Calculated properties

According to one-shot HSE06 on r2SCAN+rVV10 orbitals and geometries, a Pca2_1 HfO2 (001) slab in vacuum (6 cation layers) (polar c axis, 1×2 cell, 2 OH⁻ on the P+ face, 2 H⁺ on the P− face and 1 Ce_Hf per 52 Å², Ce in the P+ surface cation layer) (remark: the same calculation in r2SCAN+rVV10 missed its lab check; includes a lasting rearrangement of the host with the dopants in the middle) has a segregation energy from the film's middle (negative if favorable) of -0.712 eV per Ce.